Al1 Cu1 Mg2 Se4 in I$\bar{4}$2m, no. 121 by PBEsol -> bulk modulus B 58 GPa
Ag5 Sn1 in C2, no. 5, (100) biaxial strain, ε = -1% by PBEsol -> cell volume per atom 17 Å3/atom
F1 Li4 N1 in R$\bar{3}$m, no. 166 by HSE06 -> calculated minimum direct band gap 1.938 eV
Pb3CdSn2S6 in Amm2 by PBEsol -> cell volume per atom 24 Å3/atom
Al4 Co1 in R$\bar{3}$m, no. 166 by WC -> net magnetization 0.1 μB/atom
Hf2TiMnAl3 in P6mm by PBEsol -> density of states N(E) averaged over approximately E$_{F}$ ± 0.4 eV 0.764 states/eV per atom, spin polarisation near the Fermi level 17.01 %, G$_{VRH}$ 79.06 GPa, E$_{VRH}$ 192.0 GPa, highest phonon frequency at q = 0 for the cell used in the calculation 504.0 cm^-1, maximum spin magnetic moment on a single atom 1.583 μ_B
Ba2 O6 Pb1 Zr1 in I4/m, no. 87 by mBEEF -> E$_{form}$ -2.8 eV atom⁻¹
Mg5STe4 in I-4m2 by HSE06 -> calculated bandgap energy 3.0 eV
1T-PdTe$_{2}$ by PBEsol+DMFT -> largest lasting magnetic moment of any d shell in the paramagnetic regime 0.027 μ_B, maximum short-time (τ = 0) d-shell moment 0.809 μ_B, mass enhancement factor 1.019
Cd1 Ga1 In1 Se2 Te2 in C2, no. 5 by r2SCAN (remark: without LO-TO splitting) -> top zone-centre optical mode 237 cm^-1
I1 Li6 N1 O5 in F$\bar{4}$3m, no. 216 by vdW-DF2 -> average electron effective mass 0.76 m_0
Al1 Ba1 Hf1 Ir1 in F$\bar{4}$3m, no. 216 by PET-OMat-S (machine-learned potential) -> elastic tensor component C$_{11}$ 126.1 GPa, elastic tensor component C$_{12}$ 71.41 GPa, elastic tensor component C$_{44}$ -25.64 GPa
ordered RhIn$_{0.2}$Al$_{0.8}$ in P4/mmm, no. 123 by HSE06 -> density of states N(E) averaged over approximately E$_{F}$ ± 0.2 eV 0.211 states/eV per atom
Hg1 Pb3 S5 Sn1 in R3m, no. 160 by r2SCAN -> E$_{form}$ -0.5 eV atom⁻¹
Cd4 Mg2 S3 Se3 in P3m1, no. 156, pressurized to 3 GPa by HSE06 -> calculated minimum direct band gap 2.182 eV
Co1 Ir1 W2 in I4/mmm, no. 139 by MACE-MPA-0 (machine-learned potential) -> E$_{form}$ -0.1 eV atom⁻¹